Computed values

formula & space group & system & method & result \\
\hline
TaCoAl5 & P4/mmm & Pd substituting for Co, 1 in 4 & HSE & density of states within about 0.4 eV of the Fermi energy 0.375 states/eV per atom \\
(1 0 0) Al2 Ge1 Sn1 Sr3 surface & Imm2 & t$_{film}$ = 8.7 Å & r²SCAN+D3(BJ)-ATM & γ$_{surf}$ 0.96 J/m² \\
Al2 As1 Ga1 Sb2 & I-4m2 & - & PBEsol+D3(BJ) & electron effective mass 0.05 m_0 \\
As1 Ca2 Mg1 P1 & Cmc2$_1$ & neutral arsenic vacancy (V$_\text{As}$), 30-atom host supercell, chemical potentials taken from the elemental phases & r²SCAN & defect formation energy 4.43 eV \\
Al6 In1 N8 Y1 & Pm & - & HSE & calculated largest eigenvalue gap in the neighborhood of the Fermi level 3.237 eV; calculated gap between the highest occupied and lowest unoccupied levels 3.237 eV \\
Ba3W2O9 & R-3c & Ce substituting for W, 1 in 4 & optPBE-vdW & net magnetic moment of the simulation cell (spin only) 2 μ_B; largest on-site spin moment 0.330 μ_B \\
(0 1 0) Al1 Cd1 Cu1 Te3 surface & Cm & t$_{film}$ = 4.3 Å & GGA-PBEsol & γ$_{surf}$ 0.31 J/m² \\
(0 1 0) S5 Sc5 Se1 surface & P-1 & t$_{film}$ = 16.4 Å & HSE12s & E$_{vac}$ − E$_F$ 3.27 eV \\
Al5 Cu2 Ni1 Pt2 & Amm2 & - & GGA-PBEsol & density of states within about 0.4 eV of the Fermi energy 0.285 states/eV per atom; highest phonon frequency at q = 0 for the cell used in the calculation 349.2 cm^-1 \\
Al3 Li2 Ni1 Y3 & P-62m & - & PBEsol+DMFT & largest long-lived d-shell local moment in the paramagnetic state 0.055 μ_B; largest instantaneous d-shell magnetic moment 0.991 μ_B; ratio of the quasiparticle effective mass to the band mass 1.031 \\
Al5 Rh1 Ti1 & P4/mmm & neutral aluminum vacancy (V$_\text{Al}$) (12-fold site), 28-atom host supercell, chemical potentials taken from the elemental phases & PET-OMat-S (machine-learned potential) & defect formation energy 1.49 eV \\
As1 Bi1 Te3 & P2$_1$/m & - & MS-B86bl & electron effective mass 0.17 m_0 \\